At the derived from G0W0@r2SCAN (with r2SCAN's spin-orbit coupling added) level, Ca2H5Rh [I4mm] shows a calculated G0W0+SOC band-gap mismatch relative to a target of 0.95 eV of 0.66 eV.
At the derived from G0W0@r2SCAN (with r2SCAN's spin-orbit coupling added) level, CaSiSr [P4/nmm] shows a calculated G0W0+SOC band-gap mismatch relative to a target of 0.95 eV of 0.14 eV.
At the derived from G0W0@r2SCAN (with r2SCAN's spin-orbit coupling added) level, Br2I2Ta [Immm] shows a calculated G0W0+SOC band-gap mismatch relative to a target of 0.95 eV of 1.04 eV.